Calculated properties

compound	case	theory	remark	result
cluster of 4 Mo atoms on the clean Ti termination of TiN(111)	lowest-energy structure found, unreacted with the surface	PBEsol	the same calculation in r2SCAN+rVV10 missed its lab check; includes a change of the slab's own moment; the program warned about an electronic state; the slab's magnetism may be an artefact	binding energy per atom against isolated adatoms (positive if bound) 1.01 eV; energy to detach one atom as an isolated adatom 1.51 eV
HfCl4 adsorbed on bare CoSi2(111), ending in a Si-Co-Si trilayer	coverage 0.91 per nm², intact	rev-vdW-DF2	not checked against measurements; at best metastable, as a reacted form is lower in r2SCAN+rVV10	adsorption energy (negative if bound) -0.89 eV
amorphous InGaZnO4 of low density (5.24 g/cm³)	24 Ga atoms, defect-free, quenched sample 2	r2SCAN	not checked against measurements; a learned potential made the glass	standard deviation over atoms of the initial-state Ga 1s shift 0.19 eV; lowest initial-state Ga 1s binding-energy shift (relative to their mean) -0.57 eV; highest initial-state Ga 1s binding-energy shift (relative to their mean) 0.38 eV
SiFI* → SiF* + I* on the Si-terminated (101̄1) surface of hexagonal MoSi₂	-	harmonic transition-state theory on optB88-vdW//rev-vdW-DF2	the same calculation in rev-vdW-DF2 missed its lab check on barriers; the surface itself rearranges	log10 of the forward rate constant in s⁻¹ (200 °C) 8.5; log10 of the forward rate constant in s⁻¹ (300 °C) 9.3; log10 of the forward rate constant in s⁻¹ (400 °C) 9.8; log10 of the backward rate constant in s⁻¹ (300 °C, per site at unit coverages) 5.7
amorphous In-Ga oxide (In:Ga = 1:2)	In atom (neighbours O at 2.12, 2.12, 2.13, 2.17, 2.39 and 2.47 Å; nearest metal Ga at 3.19 Å; 4.44 Å from the defect) at an O vacancy (charge +1; the missing O was bonded to 3 Ga; nearest metals Ga at 1.6 Å, Ga at 1.9 Å, Ga at 2.2 Å, In at 3.2 Å and Ga at 3.7 Å)	LAK on r²SCAN geometries	a learned potential made the glass; this form is never the stable one in HSE06	net s spin on the atom (in its PAW sphere) 0.005 electrons; net p spin on the atom (in its PAW sphere) 0.003 electrons; net d spin on the atom (in its PAW sphere) 0.001 electrons
(0001)-oriented β-Si₃N₄ with 6.0 NH₂ and 6.0 NH surface species per nm²	band of the Si-N stretch of NH2 bonded to Si (mixed with the motion of the slab's own bonds; one mode per cell) at the reacting site before the step Mo(CO)6 → Mo(CO)5* + CO, 1.5 nm² supercell	PBEsol	not checked against measurements	infrared intensity (per cell, field normal to the surface) 5.6 km/mol
rutile germanium dioxide	complex of a missing Ge atom and a missing O atom, charge -1, spin 1/2, about Cs symmetry, nucleus: O with 2 Ge at 1.78 Å, 2.78 Å from the atom with the most spin, mean of 2 alike	PBEsol on HSE06 geometries	the sign means little, as η is near 1	quadrupole coupling eQVzz/h of ¹⁷O -5.96 MHz
single Ir adatom at a B-type step on Ir(111) with 50% Ag in the edge row, at every other site	-	RPBE	the adatom is metastable, as it's lower once it enters or rearranges the surface; the added element's arrangement is assumed	energy at the step's foot relative to the terrace -0.745 eV